Zr4IrPt in No. 124, (101) slab, 6.3 Å thick by SG4 → calculated electronic band gap 0.00 eV
Au4Cu5Zn in No. 12, (010) slab, 5.8 Å thick by DFT (PBEsol) → calculated electronic band gap 0.00 eV
HgSe in Pmn21, (100) surface, 7.9 Å film by sX-LDA (remark: doubtful: a label or description may not fit the structure that was computed) → calculated electronic band gap 0.99 eV; vs experiment: bulk HgSe (F-43m): band gap 0.0 eV (zero-gap material)
AgCuIn2Te4 in No. 121 by evGW0@r²SCAN → calculated electronic band gap 0.38 eV